alpha-NaH2N in Fddd, neutral Na interstitial, 32-atom cell by PBEsol (remark: doubtful) -> total magnetic moment per cell 0.259 μ_B, maximum spin magnetic moment on a single atom 0.006 μ_B
In6SbAs2P3 in P31m, Pb substituting for In (next to 1 As and 3 P), 16.7% Pb by r²SCAN (remark: doubtful) -> total magnetic moment per cell 0.375 μ_B, maximum spin magnetic moment on a single atom 0.054 μ_B
B₂AsSb in P-4m2, point defect V_Sb⁰, cell size N_atoms = 32 by r²SCAN -> total magnetic moment per cell 1 μ_B, maximum spin magnetic moment on a single atom 0.196 μ_B
ScAlSb₂ in R3m, point defect Mg_Sc, site fraction 1/7 by PBE (remark: doubtful) -> total magnetic moment per cell 0.065 μ_B, maximum spin magnetic moment on a single atom 0.004 μ_B
HfSi₃O₈ in C2/m, point defect N_O (site 2 of 3), 6.25% N doping by WC -> total magnetic moment per cell 1 μ_B, maximum spin magnetic moment on a single atom 0.613 μ_B
Mo2S3Se in P-1, Fe substituting for Mo (next to 4 S and 2 Se), 1 in 8 by PBEsol -> total magnetic moment per cell 2 μ_B, maximum spin magnetic moment on a single atom 1.896 μ_B
MgZnO2 in P-4m2, Ag substituting for Mg, 1 in 8 by PBEsol+D3(BJ) -> total magnetic moment per cell 1 μ_B, maximum spin magnetic moment on a single atom 0.319 μ_B
HfGeSi₄N₈ in I-4, point defect V_Si⁰, cell size N_atoms = 28 by PBEsol -> total magnetic moment per cell 4 μ_B, maximum spin magnetic moment on a single atom 0.517 μ_B